DFT results

| Crystal | Symmetry | System | Method | Remark | Result |
|---|---|---|---|---|---|
| Hf2Zr3TiN6 | C2/m, No. 12 | - | SOGGA | - | DOS near EF (about ±0.4 eV) 0.369 states/eV per atom |
| Au3InGaSb | P21/m | (100) surface, 7.7 Å film | GGA-PBEsol | - | theoretical energy gap 0.00 eV |
| BaCuAsS4 | I-4, No. 82 | V_As^{0} center, 28-atom cell | GGA-PBEsol | doubtful: the moment doesn't fit the electron count, so bands are partly filled on this k-mesh | theoretical largest gap near EF 0.868 eV; theoretical gap between the highest occupied and lowest unoccupied levels 0.000 eV |
| WMoCu2Al8 | P312, No. 149 | Zn_Al center (next to 6 Al, 3 Cu and 3 W), 1 in 24 | r²SCAN+SOC | - | DOS near EF (about ±0.4 eV) 0.521 states/eV per atom |